{"compound": "hexagonal InGaO3", "system": "under an applied pressure of 3 GPa", "measured": "InGaO3 (β-Ga2O3 type, C2/m) at ambient pressure: band gap = 3.3 eV (approximate)", "method": "HSE06@PBE", "calculated band gap [eV]": 3.28}
{"compound": "T2-MgAl2C2", "space_group": "P-3m1", "system": "uniaxial strain ε = -1% along [11-20]", "method": "mBJ", "calculated band gap [eV]": 2.44}
{"compound": "GaAl2NP2", "space_group": "P3m1", "method": "r2SCAN+rVV10", "electron effective mass [m_e]": 0.22}
{"compound": "Zr2Mo2CN", "space_group": "I-4m2", "method": "r2SCAN", "density of states within about 0.2 eV of the Fermi level [states/eV per atom]": 0.760, "shear modulus (Hill average) [GPa]": 73.02, "Young's modulus (Hill average) [GPa]": 192.5, "elastic constant C11 [GPa]": 332.6, "elastic constant C12 [GPa]": 127.9, "elastic constant C13 [GPa]": 135.6}
{"compound": "CuNi2Si", "space_group": "Fm-3m", "method": "r2SCAN", "volume [Å³/atom]": 10.8}
{"compound": "zinc-blende Si0.5Ge0.5", "space_group": "F-43m", "method": "optB86b-vdW", "hole mass (harmonic mean over directions) [m_e]": 0.142}
{"compound": "lanthanum hexaboride", "space_group": "Pm-3m", "system": "uniaxial ε_[001] = +3%, ε⊥ = 0", "method": "PBEsol", "density of states within about 0.2 eV of the Fermi level [states/eV per atom]": 0.137, "energy relative to the unstrained cell [meV/atom]": 12.95, "uniaxial stress, positive in tension [GPa]": 13.42}
{"compound": "TaNbC2", "space_group": "P-3m1", "method": "PBE", "lowest optical phonon at the zone centre (negative if imaginary) [cm⁻¹]": 73.79}
{"compound": "BaSn", "space_group": "Cmcm", "method": "PET-OMAD-S (machine-learned potential)", "remark": "without LO-TO splitting", "highest zone-center phonon [cm-1]": 143}
{"compound": "3C-gallium monophosphide", "system": "(001) in-plane biaxial strain of +2.4%", "method": "PET-OMAD-S (machine-learned potential)", "energy relative to the unstrained cell [meV/atom]": 8.158, "mean in-plane stress, positive in tension [GPa]": 2.672}
{"compound": "metallic silver", "space_group": "Fm-3m", "system": "sheared by +4.5% between the [110] and [001] axes", "method": "PBEsol", "mean distance to the nearest neighbour [Å]": 2.820, "shortest distance from Ag to its first shell of neighbours [Å]": 2.820, "longest distance from Ag to its first shell of neighbours [Å]": 2.911}
{"compound": "B2 MgLa", "space_group": "Pm-3m", "method": "r2SCAN", "density of states within about 0.2 eV of the Fermi level [states/eV per atom]": 1.020, "mean Fermi velocity [10⁵ m/s]": 3.468, "Drude plasma energy (mean over directions) [eV]": 3.590, "resistivity times mean free path, ρλ (mean over directions) [10⁻¹⁶ Ω m²]": 15.91}